Calculated properties

gaseous Cu(nacnac)(N2), name: (N,N'-dimethyl-2,4-pentanediiminato)(dinitrogen)copper / ωB97M-V without VV10//ωB97X-D3(BJ) (remark: not checked against measurements) / mean static electronic polarizability volume α′ 22.6 Å3
gaseous Te(NH2)(NHtBu), name: amido(tert-butylamido)tellurium / ωB97M-V without VV10//ωB97X-D3(BJ) (remark: not checked against measurements) / mean static electronic polarizability volume α′ 16.2 Å3
gaseous YCp2H, name: bis(cyclopentadienyl)hydridoyttrium / ωB97M-V without VV10//ωB97X-D3(BJ) (remark: not checked against measurements) / mean static electronic polarizability volume α′ 21.3 Å3
gaseous IrCp(CO)(NCMe), name: (acetonitrile)(carbonyl)(cyclopentadienyl)iridium / ωB97M-V without VV10//ωB97X-D3(BJ) (remark: not checked against measurements) / mean static electronic polarizability volume α′ 19.8 Å3